Simulation summary

Nickel replacing zinc in kesterite-type ZnCu2GeTe4 (substituted fraction x = 1/4) was studied in MS-PBEl (remark: doubtful: the moment doesn't fit the electron count, so bands are partly filled on this k-mesh), where its cell spin magnetic moment equals 0.594 μB and its maximum local spin moment equals 0.299 μB. A neutral palladium-on-yttrium antisite defect (next to 6 In, 1 Pd and 7 Rh) in In2PdRh3Y2 (P3m1, #156) (32-site supercell) was studied in MGGAC, where its N(E) within ~0.4 eV of EF equals 0.600 states/eV per atom. A neutral niobium-on-molybdenum antisite defect in AlAgMo3Nb3 (R3, #146) (32 atoms per supercell, pure elements as reference) was studied in PET-MAD-S 1.6 (machine-learned potential), where its E_f equals -0.04 eV. Within BEEF-vdW, carbon replacing oxygen in YLaSbO2 (I4mm, #107) (substituted fraction x = 1/10) (remark: doubtful: it includes the strain energy of another functional's geometry) is found to have a ΔE_sub of 8.54 eV. A neutral germanium-on-scandium antisite defect in Sc2La3Ge3 (P63/mcm, #193) (32-site supercell) was studied in DFT (PBEsol), where its N(E) within ~0.4 eV of EF equals 0.881 states/eV per atom. Within r²SCAN+SOC, Pt3Nb2(001) (Immm, #71) (t_film = 7.1 Å) (remark: doubtful: it includes the strain energy of another functional's geometry) is found to have a γ_surf of 2.60 J m-2. The (11-20) face of tantalum digermanide (TaGe2) (P6222, #180) (t_film = 4.1 Å) was studied in DFT-LDA (remark: doubtful), where its N(E) within ~0.2 eV of EF equals 0.545 states/eV per atom. Within BEEF-vdW, Na substituting for Sb (5-fold site) in Sb2AsS2 (C2/m) (1 in 12) is found to have a ΔE_sub of -0.63 eV. The (100) surface of Sr5S4Se (C2/m) (6.1 Å film) was studied in TM, where its valence band maximum below the vacuum level equals 3.52 eV. The (100) surface of FrLiPo (P4/nmm) (10.3 Å film) was studied in HSE06 hybrid DFT, where its electron affinity (EA) equals 2.14 eV. Co3MoW2 (Pmm2, #25) was studied in AM05 (remark: doubtful: it includes the strain energy of another functional's geometry), where its formation energy per atom equals 0.12 eV atom⁻¹. Hafnium replacing scandium in CoSc (Pm-3m, #221) (substituted fraction x = 1/16) was studied in B1WC (remark: doubtful: the moment doesn't fit the electron count, so bands are partly filled on this k-mesh), where its calculated E_gap (HOMO-LUMO) equals 0.000 eV, its cell spin magnetic moment equals 2.5 μB and its maximum local spin moment equals 1.109 μB.